{"compound": "CH₃CH(CH₃)OH* → CH₃CH(CH₂)OH* + H* on Mo(110) precovered with 2.7 CH₂CHCH₂/nm²", "system": "simulation cell of 1.12 nm² in the surface plane", "method": "harmonic transition-state theory on r²SCAN+rVV10//rev-vdW-DF2", "remark": "the same calculation in rev-vdW-DF2 missed its lab check on clean surfaces' barriers; may be too fast, as any rise to the separated fragments isn't counted", "log10 of the forward rate constant in s⁻¹ at 200 °C": 2.6, "log10 of the forward rate constant in s⁻¹ at 300 °C": 4.3, "log10 of the forward rate constant in s⁻¹ at 400 °C": 5.5}
{"compound": "AlN(0001), with OH on three in four of the top Al atoms and H2O on the rest", "system": "etch step *Al + *OH + HCl(g) + H2O(g) → *Al-Cl + H2O(g) + H2O(g) (HCl turning OH into H2O, with H2O as the proton's relay), 1.00 nm² cell", "method": "r²SCAN+rVV10", "remark": "other bonds change too; the polar slab has an unscreened field; the product has a lower form; the surface is metastable, as it has a lower form", "equilibrium length of the product's new Al-Cl bond [Å]": 2.40}
{"compound": "pre-reactive complex in the gas-phase reaction of MoF₅ with (CH₃)₃CNH₂ forming Mo((CH₃)₃CNH)F₄ and HF", "system": "doublet state", "method": "PBE0-D3(BJ)//ωB97X-D3(BJ)", "remark": "not checked against measurements", "H(298 K) − ΣH(free reactants, 298 K) [kJ mol⁻¹]": -148.6}
{"compound": "amorphous Ta₂O₅ surface at a coverage of 4.7 OH per nm²", "system": "surface O atom (bonded to 2 Ta, and to Al of the adsorbate; 1.9 Å below the adsorbate-free surface's top heavy atom) beside the adsorbed product of the step O-H* + AlCl3 → O-AlCl2* + HCl, surface coverage 0.79 nm⁻²", "method": "r²SCAN ΔSCF on r²SCAN+rVV10 geometries", "remark": "its lab check passed, but had no case like this; one small patch, and a learned potential made the glass; the surface is metastable, as it has a lower form; the product may have lower forms", "O 1s BE (vs. E_vac of the adsorbate-free surface, one-point calibration to experiment) [eV]": 535.23, "binding energy offset of the oxygen 1s photoemission peak from the substrate's own peak [eV]": 0.00, "initial-state term of ΔEB(O 1s) relative to the substrate line [eV]": -0.40, "ΔBE_final(O 1s) vs. substrate peak [eV]": 0.40}
{"compound": "amorphous mixed oxide of indium, gallium and zinc in the atomic proportions 1:3:6", "system": "O atom (bonded to 1 Ga and 3 Zn at 1.88 to 2.04 Å), non-defective cell, melt-quench realization 7", "method": "HSE06 on r²SCAN geometries", "remark": "such values missed their lab check; a learned potential made the glass", "oxygen-17 quadrupolar coupling C_Q [MHz]": 2.57}
{"compound": "cell of 16 CaO formula units in the NaCl structure with 1 Mg substituting for Ca", "system": "Im3̄m symmetry, stress-free, pseudocubic axes sorted a ≤ b ≤ c", "method": "PBEsol on r²SCAN+rVV10 geometries", "remark": "not checked against measurements", "mean Born dynamical charge of calcium in the a direction [e]": 2.36, "average Z*bb(Ca) [e]": 2.36, "average Born effective charge of Ca along the c axis [e]": 2.36, "mean Born dynamical charge of magnesium in the a direction [e]": 2.13, "average Z*bb(Mg) [e]": 2.13, "average Born effective charge of Mg along the c axis [e]": 2.13}
{"compound": "hydroxylated (-111)-oriented monoclinic HfO₂ surface with 2.3 × 10¹⁴ terminal and 2.3 × 10¹⁴ bridging OH per cm²", "system": "band of the skeletal bend at C bonded to C and two O (mixed with the skeletal bend at C bonded to C and three F; one mode per cell) at the reacting site after the step OH* + CF3COOH → O2CCF3* + H2O, lateral cell size 1.3 nm²", "method": "rev-vdW-DF2", "remark": "such values missed their lab check in r2SCAN+rVV10; the product may have lower forms", "harmonic frequency [cm⁻¹]": 769}
{"compound": "hexagonal La2O3", "space_group": "P-3m1", "system": "interstitial Pd", "method": "G0W0 from r²SCAN + r²SCAN relaxation energies", "remark": "a lower state may be missing; less sure for a partly filled d or f shell; r2SCAN misplaces the host's 4f levels; the host's gap may be too narrow; not converged with the cell's size; not checked against measurements", "(2-/0) transition level above the valence band [eV]": 4.27}
{"compound": "exchange reaction IrCl(CO)₃(g) + Si₂H₆(g) → IrH(CO)₃(g) + SiH₃SiH₂Cl(g)", "method": "CCSD(T)//ωB97X-D3(BJ)", "remark": "not checked against measurements; its basis overbinds saddles with such heavy atoms, so the barrier is probably too low", "TS enthalpy at 298 K relative to separated reactants (singlet pathway, step 2 of 2) [kJ mol⁻¹]": 40.6}
{"compound": "beta-Ga2O3", "space_group": "C2/m", "system": "Li on Ga's site next to Si on Ga's site, charge -1, at a 4-fold site of Ga and a 6-fold site of Ga, C1 symmetry, local vibrational mode: the 2nd highest of 4, mainly a stretch of O-Si", "method": "RPBE at r²SCAN's lattice", "remark": "its lab check passed, but had no case like this", "harmonic vibrational frequency [cm⁻¹]": 860}
{"compound": "SiHI₂* on Si-terminated C54-TiSi₂(111) with 10.3 preadsorbed CH₃* per nm²", "system": "simulation cell of 1.36 nm² in the surface plane", "method": "rev-vdW-DF2", "remark": "this method missed its lab check on clean surfaces; the surface itself rearranges; includes a transfer of charge that depends on the cell, and is probably overstated; the layer has a lower arrangement that the search missed; may include a further rebuilding of the surface; it binds differently on the clean surface", "ΔΔE_ads vs. clean surface (positive = weaker binding) [eV]": 1.60}
{"compound": "Ti2AlN", "space_group": "P63/mmc", "system": "O trapped at a vacancy of Ti, O next to 3 Al and 1 Ti", "method": "RPBE on rescaled r²SCAN geometries", "remark": "not checked against measurements", "Eb of interstitial O to the vacancy (no ZPE, Eb > 0 for attraction) [eV]": 0.25, "O–vacancy binding energy (relative to interstitial O, positive for attraction, with r2SCAN ZPE correction) [eV]": 0.25}
{"compound": "cubic aluminum arsenide", "space_group": "F-43m", "system": "recoiling As atom, primary knock-on atom with 4 bonds to aluminum, 0 K simulation cell of 144 atoms, launched roughly 3° off [100] and 52° from head-on toward a bonded neighbor, launch line passing 1.9 Å from the aluminum atom 4.3 Å ahead", "method": "r²SCAN molecular dynamics", "remark": "not checked against measurements; from the kinematics of one head-on collision with a free atom", "minimum incident Xe ion energy to transfer the threshold displacement energy (any surviving defect) [eV]": 13.5, "threshold electron energy for any lasting knock-on damage [keV]": 324}
{"compound": "monoclinic zirconia", "space_group": "P2₁/c", "system": "substitutional Au impurity at the Zr site, total spin moment of 1 μB in the -2 charge state and 0 μB in the -3 charge state, with a metastable structure in the -2 charge state", "method": "HSE06 hybrid DFT", "remark": "it has rearranged away from the named sites; one vibration describes it poorly; the host also self-traps holes; such values missed their lab check", "emission linewidth at 0 K for hole capture by the -3 charge state [eV]": 0.38}
{"compound": "reaction PtO(MeCp)* → PtO* + (MeCp)* on Pt(111)", "method": "RPBE//rev-vdW-DF2", "remark": "this method puts whole depositions too far uphill; an adsorbate's ring lies on the surface, and has nearly left its metal", "reaction energy relative to isolated adsorbed species, without coadsorbate interactions [eV]": -0.56}
{"compound": "amorphous gallium-zinc oxide (2:1 Ga:Zn)", "system": "O atom (bonded to 2 Ga and 2 Zn; 2.90 Å from the defect) at an O vacancy holding one H (charge -1; as H on metal; the missing O was bonded to 2 Ga and 1 Zn; nearest metals Ga at 1.4 Å, Zn at 1.8 Å, Ga at 2.2 Å, Ga at 3.1 Å and Ga at 3.2 Å)", "method": "LAK on r²SCAN geometries", "remark": "such values missed their lab check; a learned potential made the glass; metals trap two of the electrons", "oxygen-17 quadrupolar coupling C_Q [MHz]": -4.47}
{"compound": "Si_C near the 4H-SiC(0001)/Al₂O₃ interface", "system": "interface 2: Al₂O₃ on the (000-1) C-polar face of 4H-SiC, site 3.2 Å into the 4H-SiC, 4 Si neighbours", "method": "r2SCAN meta-GGA", "remark": "one site in one model; a metastable level in HSE06; the same calculation in HSE06 missed its lab check", "ε(0/-1) − E_VBM, 4H-SiC [eV]": 2.35, "ε(-1/-2) − E_VBM, 4H-SiC [eV]": 1.56}
{"compound": "otherwise clean Si(001)-2×1", "system": "loss peak (mostly the Ge-H stretch of GeH bonded to three Si) in the infrared difference spectrum (after less before, reacting groups only, field normal to the surface, 20 cm-1 line width) of the step Cl* + H* → HCl(g) (at the two atoms of one dimer (Si-Cl and Ge-H)), 2.4 nm² cell", "method": "r²SCAN+rVV10", "remark": "not checked against measurements; the product may have lower forms", "IR intensity loss per cell (equivalent single line of the same peak height) [km/mol]": 16}
{"compound": "Ni on Si's site near the interface of pseudomorphic Si0.75Ge0.25 on Si(001)", "system": "1.9 Å into the Si from interface 1, at a site bonded to 4 Si", "method": "HSE06 hybrid DFT", "remark": "one site in one model; one charge is only metastable", "trap energy ET − Ev in Si₀.₇₅Ge₀.₂₅ band-edge reference, vertical transition +1 → 0 [eV]": -0.02, "relaxation energy after the vertical transition from charge +1 to 0 [eV]": 0.14, "configuration coordinate displacement ΔQ for the +1/0 transition [amu^½ Å]": 2.2}
{"compound": "isolated H atom adsorbed on the basal plane of single-layer 1T-SnS₂", "method": "r²SCAN+rVV10", "remark": "may depend on the cell and k-mesh", "nearest-neighbour distance to S at the preferred adsorption site [Å]": 1.35, "perpendicular height over the clean surface's highest atom, in the most favorable site [Å]": 1.03, "Bader charge q in the most favorable site [e]": 0.06, "abs(ms) of the adatom from Hirshfeld partitioning, lowest-energy adsorption site [μ_B]": 0.00}
{"compound": "clean GaN(10-10) slab", "system": "C atom (in C2H6N; bonded to 3 H and N; one of 2 alike) of the adsorbed product of the step Hf(NMe2)4 → Hf(NMe2)3* + NMe2*, surface coverage 1.01 nm⁻²", "method": "r²SCAN ΔSCF on r²SCAN+rVV10 geometries", "remark": "not checked against measurements; the product may have lower forms", "core-level shift of C 1s, referenced to C bonded to 3 H and N in isolated Hf(NMe2)4, mean of 8 such atoms [eV]": -0.57, "initial-state term of the C 1s BE shift, ref. C bonded to 3 H and N in gaseous Hf(NMe2)4 (average of 8 such atoms) [eV]": 0.84, "final-state (screening) contribution to the C 1s core-level shift relative to C bonded to 3 H and N in gaseous Hf(NMe2)4, a mean over 8 such atoms [eV]": -1.41}
{"compound": "Cl* on Si-terminated TaSi₂(10-12) pre-covered with 9.2 Cl nm⁻²", "system": "simulation cell of 1.53 nm² in the surface plane", "method": "rev-vdW-DF2", "remark": "the surface itself rearranges; the layer rearranges into a higher form than its reference, and a lower one may exist; an adsorbed state may be short-lived; the layer has a lower arrangement that the search missed; may include a further rebuilding of the surface; the layer is metastable", "q_ads (Bader) [e]": -0.62, "adsorbate-induced work function change [eV]": 0.04, "highest harmonic wavenumber of the adsorbate [cm⁻¹]": 245}
{"compound": "hexagonal titanium", "space_group": "P6₃/mmc", "system": "free-standing 0.47 nm diameter [2-1-10] nanowire, 3 atoms in one repeat length", "method": "r2SCAN meta-GGA", "remark": "magnetic here, unlike the bulk, perhaps spuriously; another spin state competes", "maximum atomic magnetic moment [μ_B]": 0.98, "algebraically smallest magnetic moment on any atom (largest moment defined as positive) [μ_B]": 0.95, "net magnetic moment per 3-atom cell (sum of atomic moments) [μ_B]": 2.89}
{"compound": "orthorhombic nickel monosilicide", "space_group": "Pnma", "system": "randomly placed Hf atoms on Si sites, 24% of Si sites, equivalent to 12.0 per 100 total lattice sites, no thermal vibrations, isotropic average", "method": "PBEsol + Kubo-Greenwood", "remark": "the lattice partly rebuilt itself on relaxing; a cell changed shape, which a film might not allow; not fully relaxed", "ρ0 [μΩ-cm]": 201, "ρ_res/c (c = defect concentration) [μΩ cm per % of sites]": 17}